orthorhombic lithium chloride (space group Immm), S at the Cl position, under +1.5% of biaxial strain in the (110) plane, 1 in 27 / DFT (PBEsol) / energy of substitution 3.4 eV
tetragonal ThTc$_{2}$Si$_{2}$ (thorium technetium silicide) (space group I4/mmm), La at the Th position, under +1.6% of biaxial strain in the (001) plane (on the ordered crystal's own axes), 1 in 5 / r2SCAN meta-GGA / energy of substitution 0.4 eV
rhombohedral Sc$_{2}$In$_{2}$GaN$_{5}$ (scandium indium gallium nitride) (space group R3m), S at the N position (next to 3 In and 3 Sc), 1 in 20 / r2SCAN meta-GGA / energy of substitution 1.9 eV
monoclinic GaAl$_{4}$As$_{5}$ (gallium aluminum arsenide) (space group Cm), S at the As position (next to 3 Al and 1 Ga), 1 in 15 / PET-MAD-S 1.6 (machine-learned potential) / energy of substitution -0.5 eV
zinc-blende gallium nitride, Si at the Ga position, 1 in 16 / DFT (PBEsol) / energy of substitution 0.0 eV
In5AlAs4P2 (space group Pmm2), Sn substituting for In (site 2 of 3), 1 in 10 / r²SCAN+rVV10 (remark: doubtful: it includes the strain energy of another functional's geometry) / energy of substitution 1.2 eV
Al2PAs (space group R3m), Sn substituting for Al (next to 3 As and 1 P), 1 in 14 / DFT-LDA (remark: doubtful: it includes the strain energy of another functional's geometry) / energy of substitution 1.9 eV
Ga₄TeSSe₂ (space group P3m1), I_S, 1-in-4 replacement / DFT-LDA (remark: doubtful: it includes the strain energy of another functional's geometry) / energy of substitution 1.1 eV
cubic HfCo$_{2}$ intermetallic (space group Fd$\bar{3}$m), Fe at the Co position, 1 in 16 / r2SCAN meta-GGA (remark: doubtful: it includes the strain energy of another functional's geometry) / energy of substitution 0.0 eV
tetragonal NaSn$_{5}$ intermetallic (space group P$\bar{4}$2$_{1}$m), Cd at the Na position, 1 in 4 / MACE-MPA-0 (machine-learned potential) / energy of substitution 0.8 eV
hexagonal BaNbO$_{3}$ (barium niobium oxide) (space group P6$_{3}$/mmc), La at the Ba position (site 1 of 2), 1 in 6 / DFT (PBE) (remark: doubtful: it includes the strain energy of another functional's geometry) / energy of substitution 0.0 eV
rhombohedral Si$_{9}$C (space group R3m), B at the C position, 1 in 4 / r2SCAN meta-GGA / energy of substitution -0.9 eV
trigonal MoTaS$_{3}$Te (space group P3m1), Bi at the Ta position, 1 in 4 / DFT (PBEsol) (remark: doubtful: it includes the strain energy of another functional's geometry) / energy of substitution 4.6 eV
hexagonal calcium digermanide (space group P6$_{3}$mc), In at the Ge position (site 2 of 2), 1 in 16 / DFT (PBEsol) / energy of substitution 0.3 eV
tetragonal MgHgS$_{2}$ (magnesium mercury sulfide) (space group P$\bar{4}$m2), Al at the Hg position, 1 in 8 / DFT (PBE) / energy of substitution -1.4 eV
triclinic Ti$_{6}$CN$_{5}$ (space group P$\bar{1}$), O at the N position (site 1 of 3), 1 in 10 / DFT-LDA (remark: doubtful: it includes the strain energy of another functional's geometry) / energy of substitution -1.4 eV
cubic CaAu$_{2}$Cd intermetallic (space group Fm$\bar{3}$m), Ag at the Au position, 1 in 16 / WC (remark: doubtful: it includes the strain energy of another functional's geometry) / energy of substitution 0.6 eV
orthorhombic osmium diboride (space group Pmmn), Mn at the Os position, 1 in 8 / r2SCAN meta-GGA (remark: doubtful: it includes the strain energy of another functional's geometry) / energy of substitution -0.3 eV
15R-zinc sulfide (space group R3m), Se at the S position (site 4 of 5), 1 in 20 / r2SCAN meta-GGA / energy of substitution 0.4 eV
MoRu2Al (space group Fm-3m), In substituting for Al, 1 in 8 / r2SCAN meta-GGA (remark: doubtful) / energy of substitution 1.9 eV
orthorhombic Zr$_{3}$TiO$_{8}$ (zirconium titanium oxide) (space group Fmm2), F at the O position (3-fold site), 1 in 16 / DFT (PBE) (remark: doubtful: it relaxed to a cell whose proportions differ from the given one's by over 8%) / energy of substitution 0.4 eV
Si3CGe2 (space group Cm), N substituting for C (site 1 of 2), 1 in 6 / r²SCAN+D3(BJ)-ATM (remark: doubtful: it includes the strain energy of another functional's geometry) / energy of substitution -1.1 eV
D023 hafnium trialuminide, Ta at the Hf position, 1 in 10 / DFT (PBEsol) (remark: doubtful: it includes the strain energy of another functional's geometry) / energy of substitution 0.7 eV
Zr2AlN (space group P63/mmc), Ga substituting for Al, 1 in 8 / DFT (PBE) / energy of substitution -0.2 eV